Computed values

Within Boltzmann equation in r²SCAN+U, Sr3Fe2O5 in Immm (remark: without scattering by spins) is found to have a r2SCAN+U Boltzmann-transport phonon thermal conductivity anisotropy factor (highest/lowest direction) at T = 600 K of 1.56, a κ_lat along the lowest-conductivity axis (T = 600 K, BTE, r²SCAN+U) of 2.26 W/m-K and an average lattice thermal conductivity at 600 K (r2SCAN+U) of 2.88 W/m-K.

SrCaCrNbO6 in Pc was studied in Boltzmann equation in r²SCAN+U (remark: without scattering by spins), where its r2SCAN+U Boltzmann-transport phonon thermal conductivity anisotropy factor (highest/lowest direction) at T = 600 K equals 1.03, its κ_lat along the lowest-conductivity axis (T = 600 K, BTE, r²SCAN+U) equals 2.60 W/m-K and its average lattice thermal conductivity at 600 K (r2SCAN+U) equals 2.65 W/m-K.